Relaxed structures from a DFT study of Si substituting for Al at the metastable form of the coincidence interface of Al-terminated θ-CuAl2(001) with Ta-terminated WC-type TaN(0001)

They can include metastable forms and reference structures, such as a clean host or a free molecule. Learned potentials proposed many of the starting structures, and made any amorphous part.

A periodic cell (Al61Cu31N45SiTa60), relaxed in r2SCAN with the first 48 atoms held:
198
Lattice="6.0007 6.0007 0 -12.0015 6.0007 0 -0.606 -0.1212 23.9864" pbc="T T T"
Cu -1.66 2.664 0.039
Cu 0.031 4.351 0.043
Al -8.391 5.079 0.221
Al -3.814 6.517 0.208
Al -0.982 6.486 0.233
Al 1.763 6.913 0.218
Al -7.09 9.76 0.18
Al -3.794 3.675 0.252
Al -6.525 7.131 0.318
Al -4.448 9.22 0.32
Al 0.665 2.027 0.424
Al 2.387 4.179 0.419
Al 4.504 6.298 0.414
Al -0.2 8.895 1.339
N -9.244 5.205 20.308
N -4.458 6.418 20.344
N -7.236 7.208 20.335
N -5.248 9.198 20.336
N -0.849 2.811 20.407
N -3.647 3.6 20.357
N -6.449 4.395 20.377
N 1.171 4.793 20.398
N -1.64 5.608 20.356
N -12.043 5.995 20.354
N 3.167 6.791 20.399
N 0.359 7.603 20.383
N -10.034 8.004 20.353
N -2.434 8.411 20.378
N -8.046 10.007 20.364
Ta -4.007 1.992 21.831
Ta -2.058 4.021 21.84
Ta -4.83 4.807 21.794
Ta -7.667 5.622 21.779
Ta -0.032 5.969 21.827
Ta -10.415 6.375 21.762
Ta -2.847 6.792 21.793
Ta -8.406 8.381 21.798
Ta -3.663 9.628 21.781
Ta -6.42 10.367 21.802
Ta -1.217 1.165 21.878
Ta 0.796 3.179 21.876
Ta 2.786 5.175 21.927
Ta -5.641 7.603 21.858
Ta -0.816 8.777 21.917
Cu -6.507 4.689 23.848
Cu -2.725 8.471 23.845
Cu -11.469 5.581 23.948
Cu -9.609 7.434 23.943
Cu -5.82 10.906 1.942
Cu -2.853 2.014 1.967
Cu 0.622 5.544 1.98
Cu -8.289 8.471 1.966
Cu -5.341 5.357 2.055
Cu -2.628 8.05 2.063
Al -1.333 3.982 2.449
Al -9.721 6.339 2.548
Al -0.601 1.186 3.019
Al 1.43 3.24 3.032
Al -7.747 4.388 3.213
Al -4.582 9.182 3.243
Al -3.259 5.974 3.334
Al -6.558 7.258 3.284
Al -4.576 3.236 3.366
Al 2.464 6.184 3.406
Al -0.538 7.303 3.406
Al -7.703 10.322 3.363
Cu -2.532 2.291 4.336
Cu 0.353 5.188 4.334
Cu -8.685 8.132 4.334
Cu -5.547 11.25 4.297
Cu -5.605 5.254 4.399
Cu -2.592 8.254 4.454
Al -0.511 3.175 5.539
Al 4.375 6.202 5.549
Al -10.706 7.233 5.529
Al -4.625 7.292 5.517
Al -6.666 9.127 5.532
Al -6.586 3.225 5.596
Al 2.386 4.222 5.612
Al -3.49 4.313 5.643
Al -7.713 6.131 5.617
Al 1.338 7.315 5.644
Al -3.572 10.269 5.61
Al -1.678 6.248 5.702
Cu -2.551 2.222 6.715
Cu 0.372 5.245 6.747
Cu -5.55 5.275 6.749
Cu -5.675 11.209 6.717
Cu -8.762 8.152 6.808
Cu -2.655 8.306 6.987
Al -5.04 8.922 7.643
Al -0.529 7.382 7.909
Al -7.79 10.198 7.866
Al -4.565 3.253 7.953
Al -1.607 4.232 7.99
Al -9.612 6.075 7.984
Al -3.491 6.247 8.014
Al 2.362 6.199 8.05
Al -6.854 7.092 8.049
Al -0.539 1.143 8.139
Al 1.255 3.273 8.126
Al -7.317 4.182 8.061
Cu -2.61 2.233 9.042
Cu -5.401 5.286 9.129
Cu -3.38 9.752 9.103
Cu -5.688 10.848 9.089
Cu 0.175 5.445 9.161
Cu -8.735 8.249 9.323
Al -0.872 2.829 10.749
Al 0.404 7.488 10.734
Al -7.744 10.159 10.705
Al -3.708 3.608 10.766
Al 1.518 4.508 10.805
Al -9.359 5.41 10.841
Al -1.643 5.565 10.799
Al -7.054 7.052 10.755
Al -2.384 8.339 10.848
Al -5.129 9.193 10.835
Al -6.64 4.332 10.862
Al -4.35 6.47 10.85
Al 3.232 6.758 10.874
Cu -0.127 0.241 10.964
Si -10.315 7.872 10.992
Ta -4.036 1.98 13.089
Ta 0.767 3.203 13.113
Ta -2.028 3.988 13.078
Ta -4.828 4.787 13.107
Ta 2.793 5.19 13.103
Ta -7.63 5.605 13.089
Ta -0.013 5.976 13.11
Ta -10.426 6.4 13.148
Ta -2.812 6.785 13.117
Ta -5.615 7.603 13.084
Ta -8.417 8.411 13.055
Ta -0.814 8.778 13.097
Ta -3.605 9.605 13.134
Ta -6.4 10.406 13.115
Ta -1.227 1.204 13.159
N -7.236 7.218 14.549
N -0.841 2.812 14.59
N -3.641 3.599 14.566
N -6.436 4.399 14.563
N 1.177 4.797 14.581
N -9.232 5.209 14.583
N -1.626 5.6 14.571
N -12.041 6.009 14.592
N -4.434 6.405 14.568
N 3.163 6.801 14.584
N 0.364 7.587 14.574
N -10.029 8.018 14.566
N -2.424 8.396 14.574
N -5.224 9.209 14.571
N -8.027 10 14.56
Ta -1.235 1.202 16.031
Ta -4.034 1.996 16.017
Ta 0.768 3.203 16.026
Ta -2.034 3.999 16.016
Ta -4.831 4.797 16.007
Ta 2.77 5.199 16.024
Ta -7.628 5.602 16.003
Ta -0.029 5.995 16.019
Ta -10.432 6.405 16.018
Ta -2.829 6.796 16.014
Ta -5.63 7.601 16.002
Ta -8.43 8.403 15.999
Ta -0.829 8.796 16.015
Ta -3.627 9.599 16.011
Ta -6.43 10.401 16.013
N -0.838 2.804 17.484
N -3.637 3.598 17.47
N -6.436 4.398 17.463
N 1.166 4.802 17.484
N -9.233 5.203 17.454
N -1.634 5.6 17.472
N -12.042 6.006 17.469
N -4.437 6.402 17.46
N 3.163 6.801 17.485
N -7.235 7.205 17.452
N 0.365 7.601 17.476
N -10.037 8.01 17.464
N -2.43 8.401 17.467
N -5.236 9.201 17.457
N -8.039 10.006 17.465
Ta -1.237 1.201 18.946
Ta -4.037 1.996 18.935
Ta 0.763 3.201 18.944
Ta -2.036 3.999 18.93
Ta -4.837 4.797 18.916
Ta 2.765 5.2 18.946
Ta -7.633 5.598 18.902
Ta -0.033 6 18.935
Ta -10.438 6.403 18.903
Ta -2.834 6.8 18.917
Ta -5.636 7.6 18.909
Ta -8.436 8.402 18.91
Ta -0.834 8.798 18.939
Ta -3.633 9.598 18.904
Ta -6.438 10.401 18.914

A periodic cell (Al61Cu31N45SiTa60), relaxed in r2SCAN with the first 48 atoms held:
198
Lattice="6.0007 6.0007 0 -12.0015 6.0007 0 -0.606 -0.1212 23.9864" pbc="T T T"
Cu -1.66 2.664 0.039
Cu 0.031 4.351 0.043
Al -8.391 5.079 0.221
Al -3.814 6.517 0.208
Al -0.982 6.486 0.233
Al 1.763 6.913 0.218
Al -7.09 9.76 0.18
Al -3.794 3.675 0.252
Al -6.525 7.131 0.318
Al -4.448 9.22 0.32
Al 0.665 2.027 0.424
Al 2.387 4.179 0.419
Al 4.504 6.298 0.414
Al -0.2 8.895 1.339
N -9.244 5.205 20.308
N -4.458 6.418 20.344
N -7.236 7.208 20.335
N -5.248 9.198 20.336
N -0.849 2.811 20.407
N -3.647 3.6 20.357
N -6.449 4.395 20.377
N 1.171 4.793 20.398
N -1.64 5.608 20.356
N -12.043 5.995 20.354
N 3.167 6.791 20.399
N 0.359 7.603 20.383
N -10.034 8.004 20.353
N -2.434 8.411 20.378
N -8.046 10.007 20.364
Ta -4.007 1.992 21.831
Ta -2.058 4.021 21.84
Ta -4.83 4.807 21.794
Ta -7.667 5.622 21.779
Ta -0.032 5.969 21.827
Ta -10.415 6.375 21.762
Ta -2.847 6.792 21.793
Ta -8.406 8.381 21.798
Ta -3.663 9.628 21.781
Ta -6.42 10.367 21.802
Ta -1.217 1.165 21.878
Ta 0.796 3.179 21.876
Ta 2.786 5.175 21.927
Ta -5.641 7.603 21.858
Ta -0.816 8.777 21.917
Cu -6.507 4.689 23.848
Cu -2.725 8.471 23.845
Cu -11.469 5.581 23.948
Cu -9.609 7.434 23.943
Cu -5.784 10.899 1.938
Cu -2.834 2.021 1.969
Cu 0.653 5.532 1.983
Cu -8.242 8.469 1.96
Cu -5.293 5.334 2.056
Cu -2.6 8.041 2.066
Al -1.299 3.984 2.459
Al -9.68 6.346 2.544
Al -0.558 1.188 3.008
Al 1.478 3.24 3.034
Al -7.684 4.406 3.225
Al -3.218 5.981 3.346
Al -6.48 7.263 3.264
Al -4.524 9.201 3.255
Al -7.656 10.342 3.349
Al -4.548 3.232 3.379
Al 2.507 6.194 3.402
Al -0.502 7.291 3.4
Cu -2.466 2.31 4.33
Cu 0.418 5.202 4.348
Cu -8.6 8.146 4.313
Cu -5.48 11.275 4.293
Cu -5.526 5.272 4.419
Cu -2.529 8.273 4.458
Al -0.422 3.179 5.536
Al -10.602 7.253 5.53
Al -4.55 7.308 5.537
Al -6.557 9.171 5.494
Al -6.513 3.249 5.598
Al 2.467 4.248 5.596
Al -3.406 4.336 5.648
Al -7.613 6.148 5.618
Al 4.455 6.224 5.551
Al 1.411 7.337 5.639
Al -3.488 10.298 5.613
Al -1.603 6.273 5.715
Cu -2.468 2.251 6.708
Cu -8.618 8.194 6.741
Cu -5.57 11.256 6.726
Cu -5.434 5.305 6.795
Cu 0.449 5.258 6.756
Cu -2.579 8.336 6.992
Al -4.965 8.971 7.639
Al -7.685 10.279 7.826
Al -0.422 7.478 7.869
Al -4.427 3.307 7.987
Al -1.525 4.246 8.007
Al -7.234 4.253 8.042
Al -9.502 6.155 8.023
Al 2.439 6.234 8.036
Al -6.716 7.092 8.042
Al -0.384 1.22 8.109
Al -3.389 6.287 8.067
Al 1.407 3.34 8.152
Cu -2.472 2.212 9.032
Cu 0.212 5.56 9.124
Cu -3.278 9.746 9.095
Cu -5.56 10.913 9.099
Cu -5.275 5.29 9.241
Cu -8.539 8.307 9.182
Al -7.822 10.138 10.718
Al -0.877 2.787 10.801
Al -3.675 3.561 10.753
Al -6.753 4.304 10.815
Al -1.61 5.504 10.788
Al -7.132 7.038 10.76
Al 0.362 7.512 10.759
Al -10.273 7.892 10.795
Al -2.444 8.272 10.848
Al -5.146 9.171 10.804
Al 1.377 4.602 10.868
Al -9.425 5.337 10.875
Al 3.178 6.754 10.862
Cu -0.169 0.198 10.984
Si -4.395 6.497 10.956
Ta -4.054 1.982 13.088
Ta 0.757 3.188 13.109
Ta -2.045 3.983 13.087
Ta -4.848 4.785 13.079
Ta 2.779 5.188 13.106
Ta -7.647 5.596 13.083
Ta -0.032 5.974 13.126
Ta -10.439 6.404 13.14
Ta -2.832 6.768 13.11
Ta -5.638 7.598 13.079
Ta -8.438 8.406 13.069
Ta -0.837 8.771 13.091
Ta -3.622 9.591 13.139
Ta -6.417 10.393 13.107
Ta -1.247 1.2 13.159
N -7.248 7.212 14.55
N -0.853 2.808 14.59
N -3.656 3.597 14.562
N -6.449 4.394 14.556
N 1.163 4.794 14.583
N -9.245 5.203 14.576
N -1.642 5.596 14.575
N -12.052 6.003 14.585
N -4.45 6.397 14.558
N 3.147 6.798 14.588
N 0.35 7.588 14.576
N -10.04 8.014 14.573
N -2.437 8.387 14.573
N -5.239 9.204 14.571
N -8.038 9.998 14.564
Ta -1.245 1.199 16.031
Ta -4.045 1.994 16.017
Ta 0.759 3.2 16.025
Ta -2.044 3.995 16.017
Ta -4.843 4.793 16.002
Ta 2.759 5.197 16.025
Ta -7.639 5.597 15.999
Ta -0.04 5.993 16.022
Ta -10.441 6.401 16.014
Ta -2.84 6.792 16.013
Ta -5.64 7.597 16.001
Ta -8.439 8.4 16.002
Ta -0.839 8.793 16.013
Ta -3.637 9.595 16.009
Ta -6.44 10.399 16.011
N -0.844 2.802 17.484
N -3.645 3.597 17.469
N -6.442 4.395 17.46
N 1.159 4.8 17.485
N -9.24 5.2 17.452
N -1.642 5.598 17.473
N -12.048 6.003 17.468
N -4.445 6.399 17.458
N 3.156 6.8 17.486
N -7.241 7.201 17.451
N 0.358 7.599 17.477
N -10.044 8.008 17.464
N -2.437 8.398 17.466
N -5.243 9.199 17.456
N -8.045 10.004 17.466
Ta -1.241 1.2 18.946
Ta -4.041 1.995 18.935
Ta 0.76 3.2 18.944
Ta -2.04 3.998 18.93
Ta -4.841 4.796 18.915
Ta 2.761 5.199 18.947
Ta -7.637 5.596 18.9
Ta -0.036 5.999 18.935
Ta -10.441 6.402 18.902
Ta -2.838 6.799 18.917
Ta -5.639 7.598 18.908
Ta -8.439 8.401 18.91
Ta -0.838 8.797 18.938
Ta -3.636 9.597 18.903
Ta -6.441 10.399 18.913

A periodic cell (Al61Cu31N45SiTa60), relaxed in r2SCAN with the first 48 atoms held:
198
Lattice="6.0007 6.0007 0 -12.0015 6.0007 0 -0.606 -0.1212 23.9864" pbc="T T T"
Cu -1.66 2.664 0.039
Cu 0.031 4.351 0.043
Al -8.391 5.079 0.221
Al -3.814 6.517 0.208
Al -0.982 6.486 0.233
Al 1.763 6.913 0.218
Al -7.09 9.76 0.18
Al -3.794 3.675 0.252
Al -6.525 7.131 0.318
Al -4.448 9.22 0.32
Al 0.665 2.027 0.424
Al 2.387 4.179 0.419
Al 4.504 6.298 0.414
Al -0.2 8.895 1.339
N -9.244 5.205 20.308
N -4.458 6.418 20.344
N -7.236 7.208 20.335
N -5.248 9.198 20.336
N -0.849 2.811 20.407
N -3.647 3.6 20.357
N -6.449 4.395 20.377
N 1.171 4.793 20.398
N -1.64 5.608 20.356
N -12.043 5.995 20.354
N 3.167 6.791 20.399
N 0.359 7.603 20.383
N -10.034 8.004 20.353
N -2.434 8.411 20.378
N -8.046 10.007 20.364
Ta -4.007 1.992 21.831
Ta -2.058 4.021 21.84
Ta -4.83 4.807 21.794
Ta -7.667 5.622 21.779
Ta -0.032 5.969 21.827
Ta -10.415 6.375 21.762
Ta -2.847 6.792 21.793
Ta -8.406 8.381 21.798
Ta -3.663 9.628 21.781
Ta -6.42 10.367 21.802
Ta -1.217 1.165 21.878
Ta 0.796 3.179 21.876
Ta 2.786 5.175 21.927
Ta -5.641 7.603 21.858
Ta -0.816 8.777 21.917
Cu -6.507 4.689 23.848
Cu -2.725 8.471 23.845
Cu -11.469 5.581 23.948
Cu -9.609 7.434 23.943
Cu -5.789 10.9 1.941
Cu -2.835 2.011 1.968
Cu -5.302 5.343 2.047
Cu 0.645 5.537 1.982
Cu -8.258 8.471 1.959
Cu -2.613 8.045 2.063
Al -1.306 3.978 2.461
Al -9.696 6.347 2.533
Al -0.569 1.182 3.013
Al 1.464 3.239 3.033
Al -7.721 4.391 3.22
Al -3.242 5.987 3.344
Al -6.508 7.259 3.264
Al -4.551 9.186 3.263
Al -4.549 3.231 3.364
Al 2.505 6.178 3.403
Al -0.513 7.297 3.403
Al -7.653 10.322 3.359
Cu -2.487 2.295 4.332
Cu 0.401 5.198 4.342
Cu -8.629 8.136 4.312
Cu -5.494 11.271 4.301
Cu -5.558 5.26 4.391
Cu -2.558 8.254 4.452
Al -0.452 3.179 5.535
Al -6.569 9.159 5.527
Al -6.555 3.232 5.591
Al 2.439 4.241 5.585
Al -3.438 4.322 5.637
Al -7.652 6.137 5.602
Al 4.442 6.217 5.554
Al -10.632 7.248 5.558
Al -4.581 7.3 5.562
Al 1.381 7.332 5.639
Al -3.517 10.278 5.62
Al -1.631 6.256 5.704
Cu -2.489 2.235 6.71
Cu -5.498 5.262 6.742
Cu -8.646 8.183 6.738
Cu -5.59 11.243 6.739
Cu 0.42 5.251 6.751
Cu -2.611 8.316 6.997
Al -4.929 8.982 7.702
Al -7.76 10.294 7.792
Al -4.493 3.261 7.942
Al -0.483 7.437 7.885
Al -7.358 4.264 7.995
Al -1.568 4.261 7.979
Al -3.478 6.26 8.04
Al -6.723 7.101 8.014
Al 1.368 3.316 8.138
Al -9.603 6.233 8.128
Al 2.378 6.258 8.052
Al -0.448 1.182 8.174
Cu -2.524 2.25 9.036
Cu -5.388 5.231 9.138
Cu 0.186 5.517 9.137
Cu -5.724 10.874 9.101
Cu -8.55 8.341 9.178
Cu -3.344 9.929 9.237
Al -7.82 10.141 10.724
Al -0.878 2.819 10.784
Al -3.714 3.591 10.753
Al -6.708 4.316 10.831
Al 1.416 4.554 10.843
Al -1.641 5.545 10.793
Al -4.389 6.476 10.843
Al -7.128 7.079 10.752
Al 0.376 7.492 10.758
Al -10.27 7.8 10.77
Al -2.394 8.285 10.827
Al -5.156 9.213 10.832
Al 3.158 6.772 10.86
Cu -0.268 0.216 10.972
Si -9.316 5.332 11.068
Ta -4.051 1.984 13.092
Ta 0.762 3.18 13.096
Ta -2.045 3.99 13.087
Ta -4.838 4.786 13.097
Ta 2.783 5.187 13.097
Ta -7.622 5.6 13.106
Ta -0.026 5.971 13.123
Ta -10.439 6.4 13.134
Ta -2.825 6.781 13.112
Ta -5.629 7.605 13.076
Ta -8.433 8.404 13.075
Ta -0.828 8.775 13.1
Ta -3.612 9.596 13.136
Ta -6.415 10.399 13.121
Ta -1.245 1.204 13.157
N -0.85 2.811 14.587
N -3.652 3.598 14.568
N -6.444 4.397 14.567
N 1.167 4.791 14.576
N -9.239 5.207 14.577
N -1.637 5.598 14.575
N -12.048 6.006 14.589
N -4.443 6.402 14.565
N 3.15 6.8 14.586
N -7.243 7.217 14.558
N 0.355 7.587 14.577
N -10.036 8.011 14.571
N -2.43 8.391 14.577
N -5.235 9.207 14.573
N -8.036 9.999 14.562
Ta -1.242 1.2 16.03
Ta -4.041 1.994 16.018
Ta 0.762 3.2 16.022
Ta -2.04 3.997 16.017
Ta -4.838 4.795 16.007
Ta 2.761 5.197 16.023
Ta -7.635 5.6 16.007
Ta -0.036 5.993 16.021
Ta -10.439 6.403 16.017
Ta -2.836 6.794 16.014
Ta -5.635 7.599 16.003
Ta -8.436 8.401 16.003
Ta -0.835 8.794 16.017
Ta -3.633 9.598 16.011
Ta -6.437 10.4 16.013
N -0.842 2.803 17.484
N -3.642 3.597 17.471
N -6.439 4.396 17.464
N 1.161 4.8 17.483
N -9.238 5.202 17.454
N -1.639 5.599 17.473
N -12.046 6.004 17.469
N -4.441 6.401 17.461
N 3.158 6.8 17.485
N -7.239 7.204 17.454
N 0.36 7.599 17.477
N -10.042 8.009 17.464
N -2.434 8.399 17.467
N -5.24 9.2 17.457
N -8.044 10.005 17.466
Ta -1.24 1.201 18.946
Ta -4.039 1.995 18.935
Ta 0.761 3.2 18.943
Ta -2.038 3.998 18.93
Ta -4.84 4.797 18.916
Ta 2.762 5.199 18.946
Ta -7.635 5.597 18.902
Ta -0.035 5.999 18.935
Ta -10.441 6.402 18.903
Ta -2.836 6.8 18.917
Ta -5.638 7.599 18.91
Ta -8.438 8.402 18.911
Ta -0.836 8.798 18.94
Ta -3.635 9.597 18.904
Ta -6.441 10.4 18.914

A periodic cell (Al61Cu31N45SiTa60), relaxed in r2SCAN with the first 48 atoms held:
198
Lattice="6.0007 6.0007 0 -12.0015 6.0007 0 -0.606 -0.1212 23.9864" pbc="T T T"
Cu -1.66 2.664 0.039
Cu 0.031 4.351 0.043
Al -8.391 5.079 0.221
Al -3.814 6.517 0.208
Al -0.982 6.486 0.233
Al 1.763 6.913 0.218
Al -7.09 9.76 0.18
Al -3.794 3.675 0.252
Al -6.525 7.131 0.318
Al -4.448 9.22 0.32
Al 0.665 2.027 0.424
Al 2.387 4.179 0.419
Al 4.504 6.298 0.414
Al -0.2 8.895 1.339
N -9.244 5.205 20.308
N -4.458 6.418 20.344
N -7.236 7.208 20.335
N -5.248 9.198 20.336
N -0.849 2.811 20.407
N -3.647 3.6 20.357
N -6.449 4.395 20.377
N 1.171 4.793 20.398
N -1.64 5.608 20.356
N -12.043 5.995 20.354
N 3.167 6.791 20.399
N 0.359 7.603 20.383
N -10.034 8.004 20.353
N -2.434 8.411 20.378
N -8.046 10.007 20.364
Ta -4.007 1.992 21.831
Ta -2.058 4.021 21.84
Ta -4.83 4.807 21.794
Ta -7.667 5.622 21.779
Ta -0.032 5.969 21.827
Ta -10.415 6.375 21.762
Ta -2.847 6.792 21.793
Ta -8.406 8.381 21.798
Ta -3.663 9.628 21.781
Ta -6.42 10.367 21.802
Ta -1.217 1.165 21.878
Ta 0.796 3.179 21.876
Ta 2.786 5.175 21.927
Ta -5.641 7.603 21.858
Ta -0.816 8.777 21.917
Cu -6.507 4.689 23.848
Cu -2.725 8.471 23.845
Cu -11.469 5.581 23.948
Cu -9.609 7.434 23.943
Cu -5.776 10.9 1.934
Cu -2.826 2.012 1.959
Cu -5.286 5.341 2.045
Cu 0.66 5.531 1.986
Cu -8.244 8.473 1.958
Cu -2.592 8.039 2.06
Al -1.292 3.983 2.446
Al -9.671 6.351 2.543
Al -0.54 1.189 2.995
Al 1.486 3.245 3.044
Al -7.69 4.41 3.214
Al -4.515 9.206 3.246
Al -3.206 5.982 3.333
Al -6.475 7.268 3.252
Al -7.643 10.344 3.341
Al -4.525 3.236 3.355
Al 2.527 6.193 3.399
Al -0.485 7.297 3.398
Cu -2.428 2.323 4.309
Cu -8.583 8.152 4.315
Cu -5.464 11.287 4.287
Cu 0.447 5.221 4.361
Cu -5.518 5.274 4.392
Cu -2.524 8.267 4.442
Al 4.475 6.229 5.547
Al -10.582 7.263 5.533
Al -4.548 7.308 5.522
Al -6.54 9.187 5.479
Al -6.508 3.25 5.558
Al -0.386 3.212 5.554
Al -3.38 4.335 5.616
Al 2.487 4.255 5.597
Al -7.598 6.15 5.611
Al 1.448 7.357 5.623
Al -3.475 10.299 5.603
Al -1.591 6.26 5.701
Cu -2.403 2.272 6.687
Cu -5.433 5.282 6.746
Cu -8.585 8.194 6.741
Cu -5.547 11.264 6.721
Cu 0.488 5.285 6.79
Cu -2.583 8.327 6.963
Al -4.975 8.964 7.629
Al -0.41 7.5 7.795
Al -7.663 10.293 7.826
Al -4.39 3.25 7.892
Al -7.241 4.211 8.023
Al -9.471 6.145 8.018
Al 2.487 6.284 8.017
Al -0.36 1.236 8.109
Al 1.441 3.373 8.148
Al -1.455 4.302 8.053
Al -3.42 6.292 8.053
Al -6.682 7.043 8.078
Cu -2.441 2.258 9.022
Cu -5.262 5.139 9.148
Cu -3.279 9.705 9.096
Cu -5.526 10.927 9.093
Cu 0.256 5.736 9.205
Cu -8.528 8.319 9.174
Al -3.76 3.523 10.725
Al -7.813 10.145 10.724
Al -0.895 2.789 10.813
Al -6.691 4.347 10.832
Al -1.638 5.531 10.799
Al -4.384 6.474 10.85
Al 3.14 6.758 10.824
Al -7.147 7.086 10.785
Al -10.281 7.867 10.781
Al -5.159 9.179 10.816
Al 1.399 4.553 10.852
Al -9.401 5.314 10.872
Al -2.396 8.299 10.868
Cu -0.179 0.193 10.981
Si 0.315 7.463 10.981
Ta -4.058 1.972 13.092
Ta 0.75 3.185 13.108
Ta -2.06 3.982 13.08
Ta -4.846 4.779 13.105
Ta 2.775 5.185 13.105
Ta -7.647 5.598 13.084
Ta -0.04 5.962 13.137
Ta -10.441 6.401 13.139
Ta -2.833 6.769 13.125
Ta -5.633 7.595 13.08
Ta -8.443 8.406 13.072
Ta -0.84 8.78 13.117
Ta -3.623 9.59 13.14
Ta -6.418 10.393 13.112
Ta -1.257 1.196 13.151
N -0.857 2.803 14.587
N -3.66 3.591 14.57
N -6.451 4.396 14.568
N 1.163 4.787 14.586
N -9.247 5.203 14.58
N -1.649 5.591 14.584
N -12.055 6.004 14.583
N -4.449 6.397 14.568
N 3.141 6.795 14.589
N -7.251 7.211 14.551
N 0.348 7.584 14.58
N -10.045 8.012 14.573
N -2.439 8.387 14.583
N -5.24 9.202 14.572
N -8.041 9.998 14.564
Ta -1.247 1.197 16.029
Ta -4.046 1.991 16.022
Ta 0.756 3.197 16.026
Ta -2.046 3.992 16.019
Ta -4.844 4.792 16.009
Ta 2.757 5.194 16.026
Ta -7.641 5.598 16.003
Ta -0.042 5.989 16.027
Ta -10.444 6.401 16.014
Ta -2.842 6.79 16.019
Ta -5.642 7.596 16.002
Ta -8.441 8.399 16.002
Ta -0.841 8.792 16.022
Ta -3.639 9.595 16.012
Ta -6.442 10.398 16.011
N -0.846 2.8 17.485
N -3.646 3.595 17.473
N -6.444 4.395 17.465
N 1.158 4.798 17.486
N -9.242 5.201 17.454
N -1.643 5.596 17.476
N -12.05 6.003 17.468
N -4.446 6.399 17.462
N 3.155 6.798 17.487
N -7.243 7.202 17.453
N 0.356 7.597 17.48
N -10.046 8.007 17.465
N -2.439 8.398 17.47
N -5.245 9.199 17.457
N -8.047 10.003 17.467
Ta -1.241 1.199 18.946
Ta -4.041 1.994 18.937
Ta 0.759 3.199 18.944
Ta -2.04 3.996 18.932
Ta -4.842 4.796 18.917
Ta 2.761 5.198 18.947
Ta -7.638 5.596 18.902
Ta -0.037 5.997 18.937
Ta -10.443 6.401 18.902
Ta -2.838 6.798 18.919
Ta -5.64 7.598 18.91
Ta -8.44 8.401 18.91
Ta -0.838 8.797 18.941
Ta -3.637 9.597 18.905
Ta -6.442 10.399 18.913
